First-principles data

* amorphous Ga-Zn mixed oxide with a molar Ga-to-Zn ratio of 1:1, O atom (bonded to 1 Ga and 2 Zn at 1.80 to 1.94 Å), pristine, quenched model 3: r2SCAN with semicore states (remark: such values missed their lab check; a learned potential made the glass) quadrupole coupling C_Q of ¹⁷O 5.24 MHz
* hexagonal La$_{2}$O$_{3}$ (#164), H–Si defect pair (H$_{i}$–Si$_{La}$), charge +2, C1 but nearly Cs symmetry, local vibrational mode: the highest of 7, mainly a stretch of O-H: PBEsol at r2SCAN's lattice (remark: may depend on the cell's size and k-points) harmonic wavenumber 3138 cm-1
* SiFN(CH3)2 adsorbed on Mo/Si-terminated tetragonal MoSi2(110): rev-vdW-DF2 net Bader charge on the adsorbate -0.27 e, work function change on adsorption (one adsorbate per 1.25 nm²) -0.21 eV, highest harmonic wavenumber of the adsorbate 2991 cm-1
* amorphous Ga$_{2}$O$_{3}$ (a-Ga$_{2}$O$_{3}$), Ga atom (bonded to 4 O; 2.39 Å from the defect) at interstitial H (charge -1; as a hydroxyl; nearest metals Ga at 2.4 Å, Ga at 2.4 Å, Ga at 2.6 Å, Ga at 2.6 Å and Ga at 2.6 Å): r2SCAN (remark: such values missed their lab check; a learned potential made the glass; metals trap two of the electrons; includes a lasting rearrangement of the glass) quadrupole coupling C_Q of ⁷¹Ga -23.5 MHz, field-gradient asymmetry η 0.48
* an O vacancy holding one H in amorphous In-Si oxide (In:Si = 14:1), Fermi level at the conduction band minimum, against ½O2 and ½H2: DD-PBE0 (remark: a learned potential made the glass; not checked against measurements) standard deviation over sites of the formation energy (charge +1) 0.49 eV
* a Ge vacancy near the interface of pseudomorphic Si0.5Ge0.5 on Si(001), 2.1 Å into the Si0.5Ge0.5 from interface 1, at a site bonded to 4 Si: HSE06 (remark: one site in one model; a metastable level; a nearby site is lower; a lower state of another sort isn't counted; not converged with the cell's size; this method missed its lab check) transition level above valence band of Si0.5Ge0.5 (0/-2) 0.36 eV
* TaP (#109), freestanding 0.57-nm-thick (001)-oriented thin film, 4 atomic layers thick, inequivalent surfaces, Ta-terminated top covered by an ordered chlorine overlayer at 9 atoms nm⁻²: r2SCAN height of Cl above the film's highest atom 1.88 Å, shortest distance from adsorbed Cl to Ta 2.51 Å
* antipolar o-ZrO$_{2}$ (010) film (Pbca, freestanding, 6 cation layers thick), indexed with a = 10.1 Å, b = 5.3 Å, c = 5.1 Å, 2 × (O → NH) per 51 Å² on each surface: r2SCAN+rVV10 (remark: not checked against measurements; the bare film is only metastable; sensitive to the arrangement of H) change in ionisation energy from the bare film (from the bulk band edge, mean of both faces) -1.20 eV
* Ru (#194), Si–Si solute pair (both atoms on Ru lattice sites), 2.92 Å pair in a 96-site cell, parent sites 2.71 Å apart, 4 host atoms common to both first shells: r2SCAN (remark: this method missed its lab check on indium's pairs in Cu and Ag; the interaction reaches far, so further shells and periodic images may matter) binding energy (positive if they attract) -0.145 eV
* P42/nmc tetragonal ZrO$_{2}$:(Al,H), Al on 6.25% of cation sites, H on 3.12% of anion sites, relaxed lattice parameters and positions (zero stress), one Zr$_{30}$Al$_{2}$O$_{62}$H$_{2}$ SQS, no configurational averaging: r2SCAN (remark: not checked against measurements) shortest edge of the pseudocubic cell 5.073 Å, middle edge of the pseudocubic cell 5.074 Å, longest edge of the pseudocubic cell 5.231 Å
* silanol-terminated alpha-cristobalite SiO$_{2}$ (101) surface, 4.9 OH nm⁻², all single silanols, etch step (*NH)3SiF + HF(g) + HF(g) → (*NH)2SiF2 + *NH2 + HF(g) (HF breaking the Si-N back bond, with a second HF as the proton's relay; NH in place of three of the site's O neighbours), lateral cell area of 1.63 nm²: rev-vdW-DF2//r2SCAN+rVV10 (remark: not checked against measurements) reaction energy (from the separated reactants to the separated products) -0.33 eV, reaction energy (from the separated reactants to the separated products, at the best site found) -0.62 eV, reaction energy (from the separated reactants to the adsorbed products, before desorption) -0.84 eV
* MgZnO2 (Pmc21) with Hf on 3.12% of the Mg sites (6.6×10²⁰ cm⁻³), ordered alloy, periodic array of neutral dopants, at the undoped r2SCAN lattice, no spin-orbit coupling: LAK on r2SCAN geometries (remark: not checked against measurements) shift on doping of the lowest level into which the valence band edge splits -0.050 eV, spectral weight of the lowest level into which the valence band edge splits 28 %, shift on doping of the second-lowest level into which the valence band edge splits 0.032 eV, spectral weight of the second-lowest level into which the valence band edge splits 55 %
* the reaction HI* → H* + I* on Mo(110) precovered with 8.9 Cl per nm², 1.12 nm² cell: rev-vdW-DF2 (remark: this method missed its lab check on clean surfaces' barriers; the layer rearranges into a higher form than its reference, and a lower one may exist; the barrier may be too low, as DFT didn't follow the whole path) activation barrier from the adsorbed reactant 0.51 eV, reverse activation barrier from the separately adsorbed products 1.26 eV, energy of the transition state relative to the gas-phase reactant 0.30 eV
* dissociation of adsorbed N₂H₄ into 2 adsorbed NH₂ on Ir(111) at a Cl precoverage of 7.8 nm⁻², in-plane cell area 1.03 nm²: harmonic transition-state theory on RPBE//rev-vdW-DF2 (remark: the search may have missed a lower arrangement of the layer; any barrier to entering the layer is left out; the saddle is mainly another motion than the bond's breaking) log10 of the reaction probability per collision from the gas (300 °C, if the layer doesn't block it) -5.4
* Ga vacancy near the interface of SiO$_{2}$ on the polar faces of Al$_{0.25}$Ga$_{0.75}$N, 1.2 Å into Al$_{0.25}$Ga$_{0.75}$N from interface 2, N-face Al$_{0.25}$Ga$_{0.75}$N (000-1) / SiO$_{2}$, 4-fold N coordination: HSE06 (remark: one site in one model; the defect moves or rebonds away from this site; includes a wider rearrangement of the stack; not converged with the cell's size; this method missed its lab check) transition level above valence band of amorphous SiO2 (+3/+2) 1.92 eV, transition level below conduction band of amorphous SiO2 (+3/+2) 5.55 eV, transition level above valence band of Al0.25Ga0.75N (+1/-2) 1.98 eV, transition level below conduction band of Al0.25Ga0.75N (+1/-2) 1.74 eV, transition level above valence band of amorphous SiO2 (+1/-2) 2.86 eV, transition level below conduction band of amorphous SiO2 (+1/-2) 4.61 eV
* monolayer of SnS-type SnSiS$_{2}$ whose upper sublayer holds Si and S and whose lower sublayer holds Sn and S, polar input structure, geometry optimized: r2SCAN (remark: not checked against measurements; another form is lower than the polar one) lattice constant along the armchair axis 4.843 Å, lattice constant along the zigzag axis 3.560 Å, thickness between its outer atomic planes 2.71 Å, polar displacement of the metals along the armchair axis 0.776 Å, in-plane 2D polarization 546 pC/m, electrostatic potential step (vacuum above minus below) -1.125 V
* amorphous GeSe, one N2 molecule, at one cell's bottleneck, in a ring of 9 Ge and 6 Se atoms, centred 2.09 Å from the nearest atom of the undisturbed glass, closest contact N to Ge 2.50 Å: r2SCAN on r2SCAN+rVV10 geometries (remark: not checked against measurements; a learned potential made the glass; a lower path may be missing; the top is approximate, as no saddle converged) barrier to permeation (highest point of the easiest path through the glass, relative to the free gas) 2.06 eV, barrier to diffusion (highest point of the easiest path through the glass, relative to the lowest site) 1.50 eV
* amorphous In-Zn mixed oxide with a molar In-to-Zn ratio of 1:3, O atom (of a hydroxyl; neighbours Zn at 2.01 Å (which has 4 O), In at 2.10 Å (5 O), In at 2.54 Å (6 O); H at 0.997 Å; 1.0 Å from the defect) at interstitial H (charge +1; as a hydroxyl; nearest metals Zn at 2.3 Å, Zn at 2.5 Å, In at 2.8 Å, In at 2.8 Å and In at 3.0 Å): LAK on r2SCAN geometries (remark: such values missed their lab check; a learned potential made the glass; includes a lasting rearrangement of the glass) quadrupole coupling C_Q of ¹⁷O -4.70 MHz, field-gradient asymmetry η 0.46
* bilayer of GaSe-type GaInS2 (S-Ga-In-S from the bottom) on HfSe2 in AbC BaaB stacking, site order bottom to top, uppercase = anion, coherently strained layers: rev-vdW-DF2 with spin-orbit coupling (remark: not checked against measurements) valence band maximum relative to the vacuum above (at Γ) -5.872 eV, share of the valence band maximum on layer 1 from the bottom 100 %, share of the valence band maximum on layer 2 from the bottom 0.00 %, conduction band minimum relative to the vacuum above (at M) -5.575 eV, share of the conduction band minimum on layer 1 from the bottom 99 %, share of the conduction band minimum on layer 2 from the bottom 1 %
* isolated Ni atom dissolved in bond-switching-generated amorphous SiO$_{2}$ of standard density, charge state +1, averaged over cells: r2SCAN (remark: not checked against measurements; the glass is a bond-switching model) barrier to migrate 10 Å from its lowest site 0.85 eV
* an O vacancy with added 2 H near the interface of HfSiO4 on Si(001), 0.4 Å into the amorphous HfSiO4 from interface 1, the upper (001) face of Si against HfSiO4: r2SCAN (remark: one site in one model; its depth differs with its charge; not checked against measurements) binding energy (positive if bound) relative to 2 free H atoms (Fermi level at the VBM of Si) 5.06 eV
* hydroxylated m-HfO$_{2}$(-111) surface with terminal OH, bridging OH and H$_{2}$O coverages of 2.3, 2.3 and 2.3 nm⁻², C atom (in C2H7N, which has no bond to the surface; bonded to 3 H and N; one of 2 alike) of reacted Hf(NMe2)4 (split into C6H19HfN3 (with H from the slab, on Hf and O) and C2H7N (with H from the slab, with no bond to the surface)), surface coverage 0.76 nm⁻²: PBEsol ΔSCF on r2SCAN+rVV10 geometries (remark: not checked against measurements; other products may be lower) core-level C 1s binding-energy shift (relative to C bonded to 3 H and N in gaseous Hf(NMe2)4, a mean over 8 such atoms) 0.26 eV
* β-Si$_{3}$N$_{4}$, Mg–C defect pair (Mg$_{Si}$–C$_{N}$), lowest formation energy configuration for each q: DD-r2SCAN (remark: not checked against measurements) relaxation volume (charge -1, Fermi level at the valence band top) 9.5 Å³, relaxation volume (charge -1, Fermi level at the conduction band bottom) 7.3 Å³, slope of the formation energy with tensile biaxial strain in the (001) plane (charge -1, Fermi level at the valence band top) -384 meV/%, slope of the formation energy with tensile strain under uniaxial stress along [100] (charge -1, Fermi level at the valence band top, minimum over orientations) -152 meV/%, slope of the formation energy with tensile strain under uniaxial stress along [100] (charge -1, Fermi level at the valence band top, maximum over orientations) -58 meV/%
* chlorine substituting for oxygen in amorphous indium zinc oxide with In:Zn = 2:1, Fermi level at E$_{c}$, μ referenced to ½E[Cl$_{2}$] and ½E[O$_{2}$]: r2SCAN (remark: a learned potential made the glass; not checked against measurements; some sites trap no further electrons) standard deviation over sites of the formation energy (charge +1) 0.43 eV